Computed values

When BaZnSb2 in I4/mmm is calculated with DFT (r2SCAN), the formation energy is -0.74 eV/atom.
We ran DFT-PBE on Rb2LiGaF6 in R-3m and found that its formation energy is -2.82 eV/atom.
We ran vdW-DF3-opt2 on LiCu2AlP2 in Ibam and found that its formation energy is -0.30 eV/atom.
When Ba3In3Ge20 in P42/mmc is calculated with DFT (r2SCAN), the formation energy is -0.20 eV/atom.
When NaLiGeO3 in Cc is calculated with DFT-PBE, the formation energy is -1.83 eV/atom.
We ran DFT (r2SCAN) on HfMnFe in Imma and found that its formation energy is -0.16 eV/atom.
When Cs3Mn2P2H in I4/mmm is calculated with DFT (r2SCAN), the formation energy is -0.54 eV/atom.
We ran DFT (r2SCAN) on Fe3Co3Si2 in Pn-3m and found that its formation energy is -0.38 eV/atom.
When ilmenite-type MnVO3 in P-1 is calculated with DFT (r2SCAN), the formation energy is -2.40 eV/atom.
We ran DFT (r2SCAN) on MgB2O4 in I-4 and found that its formation energy is -2.71 eV/atom.
We ran rev-vdW-DF2 on CsNaO in R-3m and found that its formation energy is -1.23 eV/atom.
We ran hybrid DFT (HSE06) on Lu4Al2O9 in P21/c and found that its formation energy is -3.49 eV/atom.
We ran r²SCAN+U on BaLu2NiO5 in Immm and found that its formation energy is -3.11 eV/atom.
When Sc4CoC2O in P63/mmc (no spin) is calculated with DFT (r2SCAN), the formation energy is -1.11 eV/atom.
We ran DFT (r2SCAN) on Sc2Pt2Al in Immm (spin polarization neglected) and found that its formation energy is -1.20 eV/atom.
We ran DFT-PBE on LiPtIn2 in Fm-3m and found that its formation energy is -0.50 eV/atom.
When MoO2(HPO4)·H2O in P21/m is calculated with r²SCAN+D4, the formation energy is -1.79 eV/atom.
When GdB3O6 in C2/c is calculated with DFT-PBE, the formation energy is -2.72 eV/atom.
When TlCu3S2 in P-42m is calculated with hybrid DFT (HSE06), the formation energy is -0.27 eV/atom. Experiment gives TlCu3S2 (C2/m) a formation enthalpy of -159.2 kJ/mol (298 K, EMF).
When CuCl2 in Cc is calculated with r²SCAN+rVV10, the formation energy is -0.77 eV/atom. As measured, CuCl2 (C2/m) has a formation enthalpy of -220.1 kJ/mol, or -0.7604 eV/atom (298 K).
We ran DFT (r2SCAN) on MgRuIrSi in F-43m and found that its formation energy is -0.56 eV/atom.
When SrBiRuO6 in P-31m is calculated with DFT (r2SCAN), the formation energy is -1.52 eV/atom.
When Sc3NiSi3 in Imm2 is calculated with DFT-PBE, the formation energy is -0.76 eV/atom.
We ran r²SCAN+U on Cs2CdMnCl6 in P4/mmm and found that its formation energy is -1.87 eV/atom.
We ran r²SCAN+U on Na5Al3Cr2O10 in C2/m and found that its formation energy is -2.62 eV/atom.
We ran r²SCAN+U on Ra2CrF6 in I4/mmm and found that its formation energy is -3.63 eV/atom.
When CaUF5 in P4/mmm is calculated with DFT (r2SCAN), the formation energy is -4.06 eV/atom.
We ran DFT (r2SCAN) on Ni2Ir3Be in P4/mmm and found that its formation energy is -0.11 eV/atom.
We ran DFT-PBE on Al3O3(PO4) in R3m and found that its formation energy is -2.75 eV/atom.
When RhPdGa in Pnma is calculated with DFT (r2SCAN), the formation energy is -0.55 eV/atom.
When MgGaAlH8 in P2 is calculated with r²SCAN+rVV10, the formation energy is -0.04 eV/atom.
We ran DFT (r2SCAN) on Nd3MnAlS7 in P63 and found that its formation energy is -1.97 eV/atom.